a free-standing (001) film of 6 cation layers cut from monoclinic (P21/c) Hf0.5Zr0.5O2 (Hf and Zr in alternate planes, 2×1 cell, bare, doped with 2 Ga for Hf and 1 O vacancy per 53 Å² cell, dopants in the middle layers) was studied in LDA on r2SCAN+rVV10 geometries (remark: not checked against measurements; the doped film is only metastable), where its ΔE_sol per Ga, β-Ga2O3 → m-HfO2 equals 0.888 eV per Ga.